Computed values

tetragonal CaMgAu2 in P4/mmm, +2.4% shear strain between [100] and [001] by PBEsol => minimum optical phonon frequency ω_min at the Γ point (imaginary modes negative) 62.35 cm^-1
AgBi3S6 in P-1, +1.6% uniaxial strain along [010] by PET-OMat-S (machine-learned potential) => minimum optical phonon frequency ω_min at the Γ point (imaginary modes negative) 27.84 cm^-1
La3N2 in R-3m by HSE06+D3(BJ) => computed energy band gap 0.0 eV
cubic VTaNbIr in F-43m, on the lattice of TiTaNbIr by PET-OMAD-S (machine-learned potential) => minimum optical phonon frequency ω_min at the Γ point (imaginary modes negative) 135.0 cm^-1